Calculated properties

Formula; Symmetry; Theory; Result
Hf₅SnSe₁₂; F222, No. 22; PBEsol; "crystallographic density Dx 7.190 g cm⁻³; average nearest-neighbor distance 2.652 Å; lattice constant a 7.531 Å; lattice constant b 10.73 Å; cell parameter along the c axis 22.39 Å; average nearest-neighbor distance around Sn (CN = 4) 2.705 Å"
ordered Hf₀.₅Ti₀.₅Ru; P4/mmm, No. 123; r2SCAN; "crystallographic density Dx 11.35 g cm⁻³; average nearest-neighbor distance 2.731 Å; lattice constant a 4.452 Å; cell parameter along the c axis 3.164 Å; mean bond length between the Ti site and its 8 nearest neighbours 2.731 Å"